With r2SCAN, we obtain for cubic ruthenium aluminide (RuAl) in Pm-3m (uniaxial deformation normal to the (100) planes, Poisson effect suppressed) (remark: not checked against measurements; the functionals may not fail in the same way; run without spin, though a magnetic state lies lower at the highest stress; in r2SCAN an instability sets in before the peak) an ideal strength in uniaxial strain (first peak of the true stress) of 38.1 GPa, an engineering tensile strain at the peak stress of 24 % and a ratio of the ideal strength to the longitudinal modulus of 0.110. Calculations on MoSi2 in I4/mmm (C11b structure, in uniaxial strain normal to (001), lateral lattice held) with RPBE (remark: not checked against measurements; in r2SCAN an instability sets in before the peak) yield an ideal strength in uniaxial strain (first peak of the true stress) of 33.9 GPa and an engineering tensile strain at the peak stress of 18 %. With HSE06 on r²SCAN geometries, we obtain for cubic carbon (C) in Fd-3m (uniaxial deformation normal to the (110) planes, Poisson effect suppressed) (remark: not checked against measurements; in r2SCAN an instability sets in before the peak) an ideal strength in uniaxial strain (estimated at r2SCAN's peak strain) of 131.0 GPa. With r2SCAN, we obtain for cubic iridium (Ir) in Fm-3m (uniaxial deformation normal to the (110) planes, Poisson effect suppressed) (remark: not checked against measurements; in r2SCAN an instability sets in before the peak) an ideal strength in uniaxial strain (first peak of the true stress) of 45.8 GPa, an engineering tensile strain at the peak stress of 15 % and a ratio of the ideal strength to the longitudinal modulus of 0.064. With PBEsol, we obtain for cubic copper (Cu) in Fm-3m (uniaxial deformation normal to the (100) planes, Poisson effect suppressed) (remark: not checked against measurements; in r2SCAN an instability sets in before the peak) an ideal strength in uniaxial strain (first peak of the true stress) of 28.2 GPa and an engineering tensile strain at the peak stress of 33 %. Calculations on cubic tantalum (Ta) in Im-3m (uniaxial deformation normal to the (111) planes, Poisson effect suppressed) with r2SCAN (remark: not checked against measurements; in r2SCAN an instability sets in before the peak) yield an ideal strength in uniaxial strain (first peak of the true stress) of 36.7 GPa, an engineering tensile strain at the peak stress of 42 % and a ratio of the ideal strength to the longitudinal modulus of 0.122. Calculations on rhombohedral lithium tantalate (LiTaO3) in R3c (LiNbO3 prototype, uniaxial deformation normal to the (0001) plane, zero transverse strain) with RPBE (remark: not checked against measurements; in r2SCAN an instability sets in before the peak) yield an ideal strength in uniaxial strain (first peak of the true stress) of 22.9 GPa and an engineering tensile strain at the peak stress of 21 %. With PBEsol, we obtain for monoclinic hafnium oxide (HfO2) in P21/c (baddeleyite, a < b < c, β = 100°, uniaxial strain perpendicular to (001), transverse lattice vectors fixed) (remark: not checked against measurements) an ideal strength in uniaxial strain (first peak of the true stress) of 19.3 GPa and an engineering tensile strain at the peak stress of 8.2 %. Calculations on hexagonal aluminum nitride (AlN) in P63mc (hexagonal wurtzite, one-dimensional strain perpendicular to (10-10), lateral cell dimensions kept constant) with HSE06 on r²SCAN geometries (remark: not checked against measurements) yield an ideal strength in uniaxial strain (estimated at r2SCAN's peak strain) of 47.0 GPa. Calculations on Mo in Im-3m (in uniaxial strain normal to (100), lateral lattice held) with PBEsol (remark: not checked against measurements; in r2SCAN an instability sets in before the peak) yield an ideal strength in uniaxial strain (first peak of the true stress) of 46.5 GPa and an engineering tensile strain at the peak stress of 24 %. With RPBE, we obtain for SiO2 in P3121 (α-quartz structure, in uniaxial strain normal to (0001), lateral lattice held) (remark: not checked against measurements; another distortion may set in much earlier; the crystal gives way abruptly) an ideal strength in uniaxial strain (first peak of the true stress) of 50.2 GPa and an engineering tensile strain at the peak stress of 36 %. Calculations on cubic tungsten (W) in Im-3m (uniaxial deformation normal to the (100) planes, Poisson effect suppressed) with PBEsol (remark: not checked against measurements; in r2SCAN an instability sets in before the peak) yield an ideal strength in uniaxial strain (first peak of the true stress) of 54.7 GPa and an engineering tensile strain at the peak stress of 30 %.